First-principles data

We ran DFT-HSE06 on monoclinic ordered Cs₁.₅K₀.₅AgSb in Pm and found that its E_form is -0.45 eV/atom.